DFT results

Calculations on the initial uptake of tetrakis(ethylmethylamido)hafnium with no inhibitor on bare W(110) surface relative to amorphous SiO2 with 4.1 OH nm⁻² (precursor pressure at the surface 10 Pa) with transition-state theory on optB88-vdW//r2SCAN+rVV10 (no better than guessing on published processes) (remark: r2SCAN+rVV10 missed its lab check on sticking probabilities; first steps on ideal surfaces, not a film's selectivity; one patch of a glass that a learned potential made; the slab has a lower form; this approach missed its lab check on selectivity; uptake on SiO2 may be too high; uptake on W(110) may be too high) yield a log10 of the uptake rate ratio of W(110) to SiO2 at 150 °C of 0.0, a log10 of the uptake rate ratio of W(110) to SiO2 at 250 °C of 0.0 and a log10 of the uptake rate ratio of W(110) to SiO2 at 350 °C of 0.0.